Computed values

CsMgZn₃As₃ [Pmm2]
functional: HSE06 hybrid DFT
directionally averaged hole effective mass (harmonic mean): 0.317 m_e

V2MoAl [P42/mmc]
functional: r2SCAN meta-GGA
ΔE_f: -0.20 eV/atom

Ti₃Pt₅(110) surface [P4/mmm], 11.7 Å thick film
functional: r2SCAN meta-GGA
surface energy: 1.61 J m⁻²

PbS₂ (lead(IV) sulfide) [Pnnm], (100)-oriented surface, 10.8 Å thick film
functional: HSE06 hybrid DFT
surface energy: 0.32 J m⁻²

Heusler TiPd₂Sn [Fm3̄m]
functional: r²SCAN+rVV10
electronic DOS in a window of about ±0.4 eV centered on the Fermi energy: 0.593 states/eV per atom

BaSrPt₂Ga₂(112̄0) surface [P3̄m1], 10.9 Å thick film
functional: DFT (PBEsol)
work function: 3.21 eV

Mg2Zn2Al [P4/mbm], (100) surface, 13.2 Å film
functional: HSEsol
work function: 3.77 eV

CuO2F2 [C2/m]
functional: r²SCAN+D3(BJ)
largest local spin magnetic moment μ_spin: 0.777 Bohr magnetons